Calculated properties

optB86b-vdW predicts that Co2YLa(010) (space group Amm2) (4.0 Å thin film) has a spin polarisation of the electronic states near the Fermi level of -41.40 % and a largest local spin magnetic moment μ_spin of 1.125 Bohr magnetons.
DFT-HSE06 predicts that Ga2NiRh3(11-20) (space group P-3m1) (4.2 Å thin film) has a spin polarisation of the electronic states near the Fermi level of -23.74 % and a largest local spin magnetic moment μ_spin of 1.367 Bohr magnetons.
DFT-r2SCAN predicts that Gd on the Y site (Gd_Y) (14-fold site) in Y3CTe (space group Cmcm) (1/18 substitution) has a spin polarisation of the electronic states near the Fermi level of -1.74 % and a largest local spin magnetic moment μ_spin of 6.932 Bohr magnetons.
DFT-PBEsol gives a neutral Mn antisite on the Fe site (Mn_Fe) in FeMn3Hf2 (space group R-3m) (24 atoms per supercell) a spin polarisation of the electronic states near the Fermi level of 17.50 %, a net magnetic moment of the simulation cell (spin only) of 12.77 Bohr magnetons and a largest local spin magnetic moment μ_spin of 1.515 Bohr magnetons.
DFT-r2SCAN gives IrFe5(010) (space group Cmmm) (8.6 Å thin film) (remark: doubtful) a spin polarisation of the electronic states near the Fermi level of -59.34 %.
DFT-PBEsol gives a sheet of GdTe3 (remark: doubtful) a spin polarisation of the electronic states near the Fermi level of -16.39 %.
DFT-HSE06 predicts that a 2D sheet of Co2NbTe3 (space group P21/m) (1-layer) (remark: doubtful: differences from other cells or methods may come from unequal k-meshes, smearings or other settings) has a spin polarisation of the electronic states near the Fermi level of 12.05 %.
DFT-r2SCAN predicts that a neutral Al vacancy defect (Vac_Al) (next to 9 Al and 2 Mn) in Al12FeMn (space group Amm2) (28 atoms per supercell) (remark: doubtful) has a spin polarisation of the electronic states near the Fermi level of -12.84 %, a net magnetic moment of the simulation cell (spin only) of 2 Bohr magnetons and a largest local spin magnetic moment μ_spin of 2.138 Bohr magnetons.